Task: estimate the ωB97M-V//r2SCAN+rVV10 result for the reaction Hf(NMe2)2* + 2 F* → Hf vacancy + HfF2(NMe2)2(g) at a top Hf atom (originally bonded to 6 F) on HfF<sub>4</sub> (amorphous) (in-plane supercell area: 1.39 nm2) (remark: not checked against measurements; one site of one small amorphous model).
Answer: etch product desorption energy 3.38 eV

Task: estimate the ωB97M-V//r2SCAN+rVV10 result for the reaction AlI3* → Al vacancy + AlI3(g) at a top Al atom (originally bonded to 5 F) on α-AlF3(01-12) at its fivefold site (1.92 nm² cell) (remark: not checked against measurements; a state may be metastable).
Answer: etch product desorption energy 2.60 eV

Q: What does RPBE//r2SCAN+rVV10 give for the reaction Ga(NMe2)3* → Ga vacancy + Ga(NMe2)3(g) at a top Ga atom (originally bonded to 3 F and 2 O) on fluorinated β-phase Ga<sub>2</sub>O<sub>3</sub>(010) with 11.6 F per square nanometre (in-plane supercell area: 1.37 nm2) (remark: not checked against measurements; a state may be metastable; the surface is metastable, as it has a lower form)?
A: The etch product desorption energy is 2.47 eV.

Task: estimate the RPBE//r2SCAN+rVV10 result for the reaction Hf(dmae)2* + 2 F* → Hf vacancy + HfF2(dmae)2(g) (dmae = 2-dimethylaminoethoxide) at a top Hf atom (originally bonded to already come out onto the surface, 6.3 Å from its site, and has 6 F) on fluorinated monoclinic HfO2(-111), with 18.3 F per nm² (in a rebuilt form of the surface, 1.31 nm² cell) (remark: not checked against measurements; includes a rearrangement of the surface; the last uptake includes an O atom's return to its site; the surface has many rebuilt forms, and lower ones may exist; the surface is metastable, as it has a lower form).
Answer: etch product desorption energy 0.54 eV

Q: What does rev-vdW-DF2//r2SCAN+rVV10 give for the reaction La(en)* + 3 F* → La vacancy + LaF3(en)(g) (en = ethylenediamine) at a top La atom (originally bonded to 9 F) on LaF<sub>3</sub>(0001) surface (in-plane supercell area: 1.33 nm2) (remark: not checked against measurements)?
A: The etch product desorption energy is 5.31 eV.

Task: estimate the r2SCAN+rVV10 result for the reaction Zr(hfac)* + 3 F* → ZrF3(hfac)(g) at the added Zr atom (originally bonded to 6 F) on β-ZrF<sub>4</sub>(100) with one added ZrF<sub>4</sub> unit (in-plane supercell area: 1.54 nm2) (remark: not checked against measurements).
Answer: etch product desorption energy 2.51 eV

Task: estimate the ωB97M-V//r2SCAN+rVV10 result for the reaction Al(hfac)3* + 3 H* (on O) → Al vacancy holding 3 H + Al(hfac)3(g) at a top Al atom (originally bonded to 3 O) on clean α-Al<sub>2</sub>O<sub>3</sub>(0001) (in-plane supercell area: 1.37 nm2) (remark: not checked against measurements; a state may be metastable; crowded by its periodic images).
Answer: etch product desorption energy 4.83 eV

Task: estimate the HSE06-D3(BJ)//r2SCAN+rVV10 result for the reaction Ni(NH3)2* + 2 Cl* → NiCl2(NH3)2(g) at the added Ni atom (originally bonded to 4 Cl) on NiCl<sub>2</sub> (10-14) with one NiCl<sub>2</sub> unit added (in-plane supercell area: 1.44 nm2) (remark: not checked against measurements; another spin state is close in energy).
Answer: etch product desorption energy 2.11 eV

Q: What does r2SCAN+rVV10 give for the reaction ZnCl2(CH3CN)* + 2 H* (on O) → Zn vacancy holding 2 H + ZnCl2(CH3CN)(g) at a top Zn atom (originally bonded to 3 O) on bare (10-10) surface of wurtzite ZnO (in-plane supercell area: 1.34 nm2) (remark: not checked against measurements; a state may be metastable)?
A: The etch product desorption energy is 3.25 eV.